DFT results

When La3InS6 (lanthanum indium sulfide) (space group Pnn2, orthorhombic) is calculated with DFT-r2SCAN, the ε_inf is 6.98, the lowest optical phonon frequency at Γ is 30 cm-1, the max. Gamma-point phonon frequency (incl. LO/TO splitting) is 371 cm-1 and the mean polar phonon frequency is 91 cm-1.
When Tl2TeCl6 (space group Fm-3m, cubic) is calculated with r2SCAN+rVV10, the mass per unit volume is 4.97 g/cm^3, the energy relative to competing phases is -45 meV/atom and the E_coh per atom is 2.71 eV atom⁻¹.